Q: What does r²SCAN give for tetragonal YFe₄Ge₂ in P4₂/mnm, #136?
A: The volume is 15 A^3/atom.

Task: estimate the r2SCAN+U result for monoclinic Li₃NiF₅ in Cm, #8.
Answer: net magnetic moment μ 0.0 μ_B/atom